Q: What does harmonic transition-state theory on optB88-vdW//rev-vdW-DF2 give for H scission step BH₂OC(CH₃)(CHC(CH₃)(O))* → BHOC(CH₃)(CHC(CH₃)(O))* + H* on the (10-11) facet of Ru (remark: the same calculation in rev-vdW-DF2 missed its lab check on barriers; further bonds break past the saddle)?
A: The log10 of the forward rate constant in s⁻¹ (200 °C) is 13.0, the log10 of the forward rate constant in s⁻¹ (300 °C) is 13.0, the log10 of the forward rate constant in s⁻¹ (400 °C) is 13.0, the log10 of the backward rate constant in s⁻¹ (300 °C, per site at unit coverages) is 10.9 and the log10 of the reaction probability per collision from the gas (300 °C) is 0.0.